First-principles data

formula, space group, case, functional, remark, result
tetragonal Rb2ScCl5, "P4/mmm, No. 123", -, WC, doubtful, hole effective mass (harmonic mean over directions) 1.528 mₑ
CsRbLi4As2, Pmm2, -, rVV10+SOC, doubtful, hole effective mass (harmonic mean over directions) 0.358 mₑ
trigonal Na6OSe2, "P-3m1, No. 164", -, PBEsol+D3(BJ), -, hole effective mass (harmonic mean over directions) 0.599 mₑ
trigonal CaMg2S3, "P-3m1, No. 164", -, r2SCAN, -, hole effective mass (harmonic mean over directions) 0.553 mₑ
Al3P2As, P3m1, -, r2SCAN, -, hole effective mass (harmonic mean over directions) 0.335 mₑ
tetragonal ordered Cs0.5K0.5CaP, "P4mm, No. 99", -, TASK, -, hole effective mass (harmonic mean over directions) 0.994 mₑ
cubic Mg2FeH6, "Fm-3m, No. 225", 10 GPa, r2SCAN, doubtful, hole effective mass (harmonic mean over directions) 7.069 mₑ
monoclinic KZrNO5, "C2/c, No. 15", -, r2SCAN, doubtful, hole effective mass (harmonic mean over directions) 2.287 mₑ
monoclinic ordered Hf0.5Ti0.5Se2, "P21, No. 4", -, MS0, -, hole effective mass (harmonic mean over directions) 0.342 mₑ; HfSe2–TiSe2 mixing energy (P21/c endmembers as reference) 10.12 meV per atom
trigonal LiLaYC3O9F, "P3m1, No. 156", -, r2SCAN, doubtful, hole effective mass (harmonic mean over directions) 1.849 mₑ
orthorhombic BaSnZr2O6, "Imm2, No. 44", -, PBEsol, -, hole effective mass (harmonic mean over directions) 1.008 mₑ
hexagonal LiMgP, "P63mc, No. 186", -, PBEsol, -, hole effective mass (harmonic mean over directions) 0.414 mₑ; G_Hill 29.92 GPa; Hill Young's modulus E_H 74.53 GPa; elastic stiffness c11 107.3 GPa; elastic stiffness c12 40.53 GPa
trigonal RaPbSO6, "P312, No. 149", -, PBEsol, doubtful, hole effective mass (harmonic mean over directions) 4.832 mₑ
InAl4P5, Cm, -, HSE06, -, hole effective mass (harmonic mean over directions) 0.372 mₑ; G_Hill 47.46 GPa; Hill Young's modulus E_H 120.3 GPa; highest Γ-point phonon frequency of the simulation cell 448.2 cm^-1; Poisson's ratio (Voigt–Reuss–Hill average) 0.267; empirically estimated Vickers hardness 7.166 GPa
orthorhombic In2SbAsS6, "Pmn21, No. 31", -, r2SCAN, -, hole effective mass (harmonic mean over directions) 1.035 mₑ; G_Hill 11.48 GPa; Hill Young's modulus E_H 29.51 GPa; Poisson's ratio (Voigt–Reuss–Hill average) 0.285; v_L (polycrystal) 3.026 km/s
rhombohedral ordered Mg0.25Cd0.25Zn0.5Se, "R3m, No. 160", -, r2SCAN, -, hole effective mass (harmonic mean over directions) 0.407 mₑ
monoclinic KAuCdS2, "P2/c, No. 13", -, LMBJ, -, hole effective mass (harmonic mean over directions) 1.248 mₑ
rhombohedral As2S2Se, "R-3m, No. 166", -, LDA, -, hole effective mass (harmonic mean over directions) 0.557 mₑ
rhombohedral ordered In0.75Al0.25P0.75Sb0.25, "R3m, No. 160", -, r²SCAN+D3(BJ), -, hole effective mass (harmonic mean over directions) 0.196 mₑ
monoclinic TiSnPtSe6, "Cm, No. 8", -, TASK, -, hole effective mass (harmonic mean over directions) 0.513 mₑ
tetragonal Zr2Ir2BiSb, "P-4m2, No. 115", -, PBEsol, -, hole effective mass (harmonic mean over directions) 0.291 mₑ; G_Hill 68.05 GPa; Hill Young's modulus E_H 178.2 GPa; elastic stiffness c11 248.0 GPa; elastic stiffness c12 108.2 GPa
monoclinic ordered MgSb0.5As1.5, "C2, No. 5", -, r2SCAN, -, hole effective mass (harmonic mean over directions) 0.350 mₑ; highest Γ-point phonon frequency of the simulation cell 280.6 cm^-1; MgAs2–MgSb2 mixing energy (I4122 endmembers as reference) 6.194 meV per atom
rhombohedral Mg2CdSnS4, "R3m, No. 160", -, LDA, -, hole effective mass (harmonic mean over directions) 0.617 mₑ
monoclinic CaOCl, "C2/m, No. 12", -, PBEsol, doubtful: two programs disagree under PBEsol, hole effective mass (harmonic mean over directions) 7.360 mₑ
trigonal Sr2SCl2, "P-3m1, No. 164", -, HSE06+D3(BJ), doubtful, hole effective mass (harmonic mean over directions) 1.192 mₑ
orthorhombic ordered BaScAgS2Te0.5Se0.5, "Amm2, No. 38", -, vdW-DF, doubtful, hole effective mass (harmonic mean over directions) 0.595 mₑ
tetragonal TiSi3C4, "P-4m2, No. 115", -, GFN1-xTB (tight binding), -, hole effective mass (harmonic mean over directions) 1.223 mₑ; G_Hill 85.69 GPa; Hill Young's modulus E_H 222.7 GPa; elastic stiffness c11 362.7 GPa; elastic stiffness c12 75.32 GPa
triclinic Au2SbAsS4, "P1, No. 1", -, OFR2, -, hole effective mass (harmonic mean over directions) 0.477 mₑ
monoclinic MgIn2GeN4, "Pm, No. 6", -, r2SCAN, -, hole effective mass (harmonic mean over directions) 0.346 mₑ
monoclinic Cu2ZnSiS2Te2, "C2, No. 5", -, SCAN+rVV10, -, hole effective mass (harmonic mean over directions) 0.379 mₑ
rhombohedral ordered MgSe0.75Te0.25, "R3m, No. 160", -, PBEsol, -, hole effective mass (harmonic mean over directions) 0.484 mₑ; G_Hill 13.94 GPa; Hill Young's modulus E_H 37.81 GPa; elastic stiffness c11 67.17 GPa; elastic stiffness c12 34.12 GPa
monoclinic ordered Hg0.5Zn0.5S, "Cm, No. 8", -, r²SCAN+rVV10, -, hole effective mass (harmonic mean over directions) 0.266 mₑ